First-principles data

compound & symmetry & system & functional & remark & result \\
\hline
TaIr5 & No. 65 & (010)-oriented surface, thickness t = 5.8 Å & r²SCAN & - & mean distance to the nearest neighbour 2.668 Å; distance between the film's outermost nuclei 3.662 Å; shortest distance between two atoms 2.668 Å \\
TiPd6Ni & No. 123 & neutral vacancy on the Pd sublattice (site 2 of 2), periodic cell with 32 atoms & GGA-PBEsol & doubtful & mean outward shift of the defect site's first shell of neighbours -0.050 Å; largest shift of a host atom 0.077 Å \\